| compound | functional | remark | result |
|---|---|---|---|
| MoCl adsorbate on the silicon-terminated (112) face of tetragonal-phase MoSi2 | optB88-vdW//rev-vdW-DF2 | the same calculation in rev-vdW-DF2 missed its lab check | formation energy (against Mo(s), HCl(g) and H2(g)) -1.48 eV |
| NiCl/NiSi(111) with mixed Ni/Si termination | r2SCAN+rVV10//rev-vdW-DF2 | the same calculation in rev-vdW-DF2 missed its lab check | formation energy (against Ni(s), HCl(g) and H2(g)) -2.05 eV |
| surface-bound CH2CH on (210)-oriented TiSi (silicon termination, axial lengths b < c < a) | RPBE//rev-vdW-DF2 | the same calculation in rev-vdW-DF2 missed its lab check | formation energy (against CH4(g) and H2(g)) 2.48 eV |
| Mo(NH2)(HF)F adsorbed on Mo/N-terminated β-Mo2N(001) | RPBE//rev-vdW-DF2 | the same calculation in rev-vdW-DF2 missed its lab check | formation energy (against Mo(s), HF(g), NH3(g) and H2(g)) -1.07 eV |